{"compound": "Mo", "space_group": "Im-3m", "system": "randomly placed interstitial B atoms, 6.0 per 100 lattice sites, atoms at rest, averaged over directions", "method": "PBEsol + Kubo-Greenwood", "remark": "not checked against measurements", "residual (zero-temperature) resistivity [μΩ cm]": 30.9, "residual electrical resistivity normalized by defect concentration [μΩ cm per % of sites]": 5.1}
{"compound": "nickel silicide NiSi", "space_group": "Pnma", "system": "randomly distributed substitutional P on Si sites, 12.0 per 100 lattice sites, or 24% of the Si sites, atoms at rest, averaged over directions", "method": "r2SCAN + Kubo-Greenwood on PBEsol geometries", "remark": "not checked against measurements", "residual (zero-temperature) resistivity [μΩ cm]": 26.2, "residual electrical resistivity normalized by defect concentration [μΩ cm per % of sites]": 2.2}